DFT results

MnCoAs3 (Cmmm); rev-vdW-DF2; volumetric mass density: 6.755 g cm⁻³; mean nearest-neighbor separation: 2.433 Å; unit-cell edge length a: 8.564 Å; b-axis length: 10.99 Å; c: 3.536 Å; average first-shell bond length around the As site: 2.429 Å